Computed values

compound, symmetry, theory, result
rhombohedral Ag2Mg2Pd3, R-3m, r2SCAN, ⟨q_Bader⟩(Mg) 1.58 e; ⟨q_Bader⟩(Pd) -0.93 e; ⟨q_Bader⟩(Ag) -0.19 e
tetragonal Ru4V5W, P4/mmm, r2SCAN, ⟨q_Bader⟩(V) 1.04 e; ⟨q_Bader⟩(W) -0.70 e; ⟨q_Bader⟩(Ru) -1.13 e
monoclinic C5H11Cl2N3, P21, r²SCAN+rVV10, ⟨q_Bader⟩(C) 0.45 e; ⟨q_Bader⟩(H) 0.29 e; ⟨q_Bader⟩(N) -1.29 e; ⟨q_Bader⟩(Cl) -0.78 e
cubic AgCs2I6Y, Fm-3m, r²SCAN+rVV10, ⟨q_Bader⟩(Cs) 0.86 e; ⟨q_Bader⟩(Ag) 0.44 e; ⟨q_Bader⟩(Y) 1.95 e; ⟨q_Bader⟩(I) -0.69 e
tetragonal CuPtSi2Y, P4/nmm, r2SCAN, ⟨q_Bader⟩(Y) 1.78 e; ⟨q_Bader⟩(Pt) -2.40 e; ⟨q_Bader⟩(Cu) -0.38 e; ⟨q_Bader⟩(Si) 0.50 e
triclinic Na4O5Te, P-1, r2SCAN, ⟨q_Bader⟩(Na) 0.87 e; ⟨q_Bader⟩(Te) 3.30 e; ⟨q_Bader⟩(O) -1.35 e
orthorhombic CuO4Se, C2221, r²SCAN+U, ⟨q_Bader⟩(Cu) 1.33 e; ⟨q_Bader⟩(Se) 3.00 e; ⟨q_Bader⟩(O) -1.08 e
monoclinic Bi2NiPdSc2, Pm, r2SCAN, ⟨q_Bader⟩(Sc) 1.56 e; ⟨q_Bader⟩(Ni) -0.85 e; ⟨q_Bader⟩(Pd) -1.16 e; ⟨q_Bader⟩(Bi) -0.56 e
rhombohedral Au15Ba2Pd2, R-3m, r2SCAN, ⟨q_Bader⟩(Ba) 1.41 e; ⟨q_Bader⟩(Pd) -0.03 e; ⟨q_Bader⟩(Au) -0.18 e
monoclinic HfPu2Rb2S6, C2/m, r²SCAN+rVV10, ⟨q_Bader⟩(Rb) 0.82 e; ⟨q_Bader⟩(Pu) 1.82 e; ⟨q_Bader⟩(Hf) 2.26 e; ⟨q_Bader⟩(S) -1.26 e
monoclinic O6Pb2SbTl, C2/c, r2SCAN, ⟨q_Bader⟩(Tl) 1.65 e; ⟨q_Bader⟩(Pb) 1.40 e; ⟨q_Bader⟩(Sb) 3.02 e; ⟨q_Bader⟩(O) -1.25 e
MoZn5Al8, I-4m2, r2SCAN, ⟨q_Bader⟩(Mo) -3.21 e; ⟨q_Bader⟩(Zn) -0.50 e; ⟨q_Bader⟩(Al) 0.72 e
B2 AgSc, Pm-3m, r2SCAN, ⟨q_Bader⟩(Sc) 1.55 e; ⟨q_Bader⟩(Ag) -1.55 e
orthorhombic Sn5Y2, Pmmn, r2SCAN, ⟨q_Bader⟩(Y) 1.55 e; ⟨q_Bader⟩(Sn) -0.62 e
orthorhombic MgO4RhSc, Imma, r2SCAN, ⟨q_Bader⟩(Mg) 1.75 e; ⟨q_Bader⟩(Sc) 2.08 e; ⟨q_Bader⟩(Rh) 1.31 e; ⟨q_Bader⟩(O) -1.28 e
trigonal Cs3KO8Ru2, P-3m1, r2SCAN, ⟨q_Bader⟩(Cs) 0.88 e; ⟨q_Bader⟩(K) 0.88 e; ⟨q_Bader⟩(Ru) 2.06 e; ⟨q_Bader⟩(O) -0.96 e